Calculated properties

crystal & space group & system & functional & remark & result \\
\hline
Cs7Au5O2 & Immm & electrons & HSE06 + SOC & - & Seebeck coefficient at 900 K (doping 1e+18 per cm³) -617 μV/K; Seebeck coefficient at 900 K (doping 1e+19 per cm³) -420 μV/K; Seebeck coefficient at 900 K (doping 1e+20 per cm³) -230 μV/K; Seebeck coefficient at 900 K (doping 1e+21 per cm³) -77 μV/K \\
MgHfNi2Bi2 & I-42d & electrons & r²SCAN + SOC & The undoped crystal's own electrons and holes change the coefficient by 10 μV/K or more up to 10¹⁸ per cm³ at 300 K, up to 10²⁰ at 600 K and up to 10²⁰ at 900 K, and the second set's often at heavier doping and lower temperature too. Those values, of which some even have their sign reversed, hang on the gap, and on giving electrons and holes the same relaxation time. HSE06 gives these bands a gap of 0.26 eV & Seebeck coefficient at 900 K (doping 1e+18 per cm³) 19 μV/K; Seebeck coefficient at 900 K (doping 1e+19 per cm³) -10 μV/K; Seebeck coefficient at 900 K (doping 1e+20 per cm³) -213 μV/K; Seebeck coefficient at 900 K (doping 1e+21 per cm³) -170 μV/K \\
T-yttrium tantalate & - & electrons in the conduction band & r²SCAN + SOC & - & Seebeck coefficient at 900 K (doping 1e+18 per cm³) -814 μV/K; Seebeck coefficient at 900 K (doping 1e+19 per cm³) -615 μV/K; Seebeck coefficient at 900 K (doping 1e+20 per cm³) -417 μV/K; Seebeck coefficient at 900 K (doping 1e+21 per cm³) -218 μV/K \\
C$_{6}$H$_{4}$N$_{10}$S$_{2}$Zn & C2/c, #15 & mobile holes (h⁺) & HSE06 + SOC & The holes are so heavy that they may hop rather than move in bands, which the calculation assumes & Seebeck coefficient at 900 K (doping 1e+18 per cm³) 818 μV/K; Seebeck coefficient at 900 K (doping 1e+19 per cm³) 619 μV/K; Seebeck coefficient at 900 K (doping 1e+20 per cm³) 421 μV/K; Seebeck coefficient at 900 K (doping 1e+21 per cm³) 220 μV/K \\
Al2 In1 N3 & Cc, #9 & mobile holes (h⁺) & r²SCAN + SOC & - & Seebeck coefficient at 900 K (doping 1e+18 per cm³) 807 μV/K; Seebeck coefficient at 900 K (doping 1e+19 per cm³) 609 μV/K; Seebeck coefficient at 900 K (doping 1e+20 per cm³) 412 μV/K; Seebeck coefficient at 900 K (doping 1e+21 per cm³) 220 μV/K \\
O8 Sr1 V2 Zr1 & P$\bar{3}$m1, #164 & mobile holes (h⁺) & r²SCAN + SOC & - & Seebeck coefficient at 900 K (doping 1e+18 per cm³) 801 μV/K; Seebeck coefficient at 900 K (doping 1e+19 per cm³) 603 μV/K; Seebeck coefficient at 900 K (doping 1e+20 per cm³) 406 μV/K; Seebeck coefficient at 900 K (doping 1e+21 per cm³) 222 μV/K \\
B2 H11 Li1 N2 & P2$_{1}$/c, #14 & mobile holes (h⁺) & r²SCAN + SOC & - & Seebeck coefficient at 900 K (doping 1e+18 per cm³) 833 μV/K; Seebeck coefficient at 900 K (doping 1e+19 per cm³) 634 μV/K; Seebeck coefficient at 900 K (doping 1e+20 per cm³) 436 μV/K; Seebeck coefficient at 900 K (doping 1e+21 per cm³) 235 μV/K \\
As2 Ca2 Sr1 & P$\bar{3}$m1, #164 & electrons in the conduction band & r²SCAN + SOC & - & Seebeck coefficient at 900 K (doping 1e+18 per cm³) -718 μV/K; Seebeck coefficient at 900 K (doping 1e+19 per cm³) -520 μV/K; Seebeck coefficient at 900 K (doping 1e+20 per cm³) -324 μV/K; Seebeck coefficient at 900 K (doping 1e+21 per cm³) -144 μV/K \\
Ag2 Se2 Sn1 Te1 & Cmc2$_{1}$, #36 & mobile holes (h⁺) & HSE06 + SOC & - & Seebeck coefficient at 900 K (doping 1e+18 per cm³) 109 μV/K; Seebeck coefficient at 900 K (doping 1e+19 per cm³) 432 μV/K; Seebeck coefficient at 900 K (doping 1e+20 per cm³) 256 μV/K; Seebeck coefficient at 900 K (doping 1e+21 per cm³) 109 μV/K \\
B1 F3 Mg3 O3 & P6$_{3}$/m, #176 & electrons in the conduction band & HSE06 + SOC & - & Seebeck coefficient at 900 K (doping 1e+18 per cm³) -550 μV/K; Seebeck coefficient at 900 K (doping 1e+19 per cm³) -353 μV/K; Seebeck coefficient at 900 K (doping 1e+20 per cm³) -168 μV/K \\
Ba2 Ca1 Sn1 Te4 & P2/m, #10 & mobile holes (h⁺) & r²SCAN + SOC & - & Seebeck coefficient at 900 K (doping 1e+18 per cm³) 736 μV/K; Seebeck coefficient at 900 K (doping 1e+19 per cm³) 538 μV/K; Seebeck coefficient at 900 K (doping 1e+20 per cm³) 340 μV/K; Seebeck coefficient at 900 K (doping 1e+21 per cm³) 146 μV/K \\
Ba8Bi4H2O & I4/mmm & holes & r²SCAN + SOC & The undoped crystal's own electrons and holes change the coefficient by 10 μV/K or more up to 10¹⁸ per cm³ at 600 K and up to 10¹⁹ at 900 K, and the second set's often at heavier doping and lower temperature too. Those values hang on the gap, and on giving electrons and holes the same relaxation time. r2SCAN usually makes a gap too narrow. HSE06 gives these bands a gap of 0.47 eV & Seebeck coefficient at 900 K (doping 1e+18 per cm³) 87 μV/K; Seebeck coefficient at 900 K (doping 1e+19 per cm³) 226 μV/K; Seebeck coefficient at 900 K (doping 1e+20 per cm³) 138 μV/K \\
Al2 Ba1 O7 Sb2 & R32, #155 & electrons in the conduction band & HSE06 + SOC & - & Seebeck coefficient at 900 K (doping 1e+18 per cm³) -700 μV/K; Seebeck coefficient at 900 K (doping 1e+19 per cm³) -501 μV/K; Seebeck coefficient at 900 K (doping 1e+20 per cm³) -303 μV/K; Seebeck coefficient at 900 K (doping 1e+21 per cm³) -110 μV/K \\
HoD3-type terbium trihydride & - & mobile holes (h⁺) & HSE06 & - & Seebeck coefficient at 900 K (doping 1e+18 per cm³) 56 μV/K; Seebeck coefficient at 900 K (doping 1e+19 per cm³) 195 μV/K; Seebeck coefficient at 900 K (doping 1e+20 per cm³) 124 μV/K \\
Al1 Bi2 Li1 Rb2 & Ibam, #72 & mobile holes (h⁺) & r²SCAN + SOC & The undoped crystal's own electrons and holes change the coefficient by 10 μV/K or more up to 10¹⁸ per cm³ at 600 K and up to 10¹⁹ at 900 K, and the second set's often at heavier doping and lower temperature too. Those values hang on the gap, and on giving electrons and holes the same relaxation time. r2SCAN usually makes a gap too narrow. HSE06 gives these bands a gap of 0.55 eV & Seebeck coefficient at 900 K (doping 1e+18 per cm³) 79 μV/K; Seebeck coefficient at 900 K (doping 1e+19 per cm³) 321 μV/K; Seebeck coefficient at 900 K (doping 1e+20 per cm³) 177 μV/K; Seebeck coefficient at 900 K (doping 1e+21 per cm³) 72 μV/K \\
Ge1 Pd1 S2 Se1 & C2/m, #12 & mobile holes (h⁺) & r²SCAN + SOC & The undoped crystal's own electrons and holes change the coefficient by 10 μV/K or more up to 10¹⁸ per cm³ at 900 K, and the second set's often at heavier doping and lower temperature too. Those values hang on the gap, and on giving electrons and holes the same relaxation time. r2SCAN usually makes a gap too narrow. HSE06 gives these bands a gap of 2.03 eV & Seebeck coefficient at 900 K (doping 1e+18 per cm³) 680 μV/K; Seebeck coefficient at 900 K (doping 1e+19 per cm³) 510 μV/K; Seebeck coefficient at 900 K (doping 1e+20 per cm³) 317 μV/K; Seebeck coefficient at 900 K (doping 1e+21 per cm³) 155 μV/K \\
K2MgB4N4H20 & I41/a & electrons & r²SCAN + SOC & - & Seebeck coefficient at 900 K (doping 1e+18 per cm³) -637 μV/K; Seebeck coefficient at 900 K (doping 1e+19 per cm³) -439 μV/K; Seebeck coefficient at 900 K (doping 1e+20 per cm³) -244 μV/K; Seebeck coefficient at 900 K (doping 1e+21 per cm³) -63 μV/K \\
La1 O9 Ta3 & C2/m, #12 & electrons in the conduction band & r²SCAN + SOC & - & Seebeck coefficient at 900 K (doping 1e+18 per cm³) -651 μV/K; Seebeck coefficient at 900 K (doping 1e+19 per cm³) -453 μV/K; Seebeck coefficient at 900 K (doping 1e+20 per cm³) -257 μV/K; Seebeck coefficient at 900 K (doping 1e+21 per cm³) -85 μV/K \\
Bi1 Ru1 Se1 & P2$_{1}$/c, #14 & electrons in the conduction band & HSE06 + SOC & - & Seebeck coefficient at 900 K (doping 1e+18 per cm³) -249 μV/K; Seebeck coefficient at 900 K (doping 1e+19 per cm³) -456 μV/K; Seebeck coefficient at 900 K (doping 1e+20 per cm³) -283 μV/K; Seebeck coefficient at 900 K (doping 1e+21 per cm³) -127 μV/K \\
Ca1 Ge1 Mg1 & P$\bar{6}$2m, #189 & electrons in the conduction band & r²SCAN + SOC & The undoped crystal's own electrons and holes change the coefficient by 10 μV/K or more up to 10¹⁸ per cm³ at 300 K, up to 10¹⁹ at 600 K and up to 10¹⁹ at 900 K, and the second set's often at heavier doping and lower temperature too. Those values hang on the gap, and on giving electrons and holes the same relaxation time. r2SCAN usually makes a gap too narrow. HSE06 gives these bands a gap of 0.24 eV & Seebeck coefficient at 900 K (doping 1e+18 per cm³) -84 μV/K; Seebeck coefficient at 900 K (doping 1e+19 per cm³) -146 μV/K; Seebeck coefficient at 900 K (doping 1e+20 per cm³) -207 μV/K; Seebeck coefficient at 900 K (doping 1e+21 per cm³) -117 μV/K \\
Mo1 N1 Ta1 & P4/nmm, #129 & mobile holes (h⁺) & HSE06 + SOC & - & Seebeck coefficient at 900 K (doping 1e+18 per cm³) 9 μV/K; Seebeck coefficient at 900 K (doping 1e+19 per cm³) 9 μV/K; Seebeck coefficient at 900 K (doping 1e+20 per cm³) 8 μV/K; Seebeck coefficient at 900 K (doping 1e+21 per cm³) 5 μV/K \\
K4BeAs2 & R-3m & electrons & r²SCAN + SOC & - & Seebeck coefficient at 900 K (doping 1e+18 per cm³) -481 μV/K; Seebeck coefficient at 900 K (doping 1e+19 per cm³) -286 μV/K; Seebeck coefficient at 900 K (doping 1e+20 per cm³) -118 μV/K \\
Ba4 S3 Se1 & Cmmm, #65 & mobile holes (h⁺) & r²SCAN + SOC & - & Seebeck coefficient at 900 K (doping 1e+18 per cm³) 785 μV/K; Seebeck coefficient at 900 K (doping 1e+19 per cm³) 586 μV/K; Seebeck coefficient at 900 K (doping 1e+20 per cm³) 390 μV/K; Seebeck coefficient at 900 K (doping 1e+21 per cm³) 206 μV/K \\
half-Heusler yttrium platinum antimonide & - & electrons in the conduction band & r²SCAN + SOC & The undoped crystal's own electrons and holes change the coefficient by 10 μV/K or more up to 10¹⁸ per cm³ at 600 K and up to 10¹⁹ at 900 K, and the second set's often at heavier doping and lower temperature too. Those values, of which some even have their sign reversed, hang on the gap, and on giving electrons and holes the same relaxation time. HSE06 gives these bands a gap of 0.58 eV & Seebeck coefficient at 900 K (doping 1e+18 per cm³) 23 μV/K; Seebeck coefficient at 900 K (doping 1e+19 per cm³) -204 μV/K; Seebeck coefficient at 900 K (doping 1e+20 per cm³) -316 μV/K; Seebeck coefficient at 900 K (doping 1e+21 per cm³) -172 μV/K \\